DFT results

A Zn_Pt center (next to 5 Ge, 4 Ni and 1 Si) in Pt2Ni2SiGe3 (space group Pm, No. 6) (1/8 substitution) was studied in r2SCAN+rVV10, where its density of states N(E) averaged over approximately E_F ± 0.4 eV equals 0.330 states/eV per atom.

Within PET-OMat-S (machine-learned potential), a (1 1 1)-oriented surface of CaF2-type PtAl2 (10.2 Å thick film) is found to have a surface energy of 1.06 J/m^2.

Within GGA-PBE, a (1 0 0)-oriented surface of Ni2MnGa (space group I4/mmm, No. 139) (7.6 Å thick film) is found to have a mean NN distance of 2.483 Å, an extent of the slab's atomic coordinates along the surface normal of 5.933 Å and a shortest interatomic distance of 2.409 Å.

Within LDA, a neutral Ru vacancy in SrRuO3 (space group Cmcm) (30-atom cell) is found to have a density of states N(E) averaged over approximately E_F ± 0.4 eV of 0.679 states/eV per atom.

TaNbCN (space group R3m, No. 160) was studied in LDA, where its density of states N(E) averaged over approximately E_F ± 0.4 eV equals 0.307 states/eV per atom.

Within GGA-PBEsol, a (1 0 0)-oriented surface of AgCuO (space group P4322, No. 95) (13.2 Å thick film) is found to have a mean NN distance of 1.900 Å, an extent of the slab's atomic coordinates along the surface normal of 12.38 Å and a shortest interatomic distance of 1.736 Å.

Within r2SCAN+D3(BJ)-ATM, a (0 1 0)-oriented surface of ordered NbAs0.5P0.5 (space group Pc, No. 7) (14.3 Å thick film) is found to have an electron affinity of 3.96 eV.

A (11-20)-oriented surface of CaFCl (space group P63/mmc, No. 194) (3.9 Å thick film) was studied in HSE06@PBE, where its theoretical E_g (direct) equals 7.334 eV.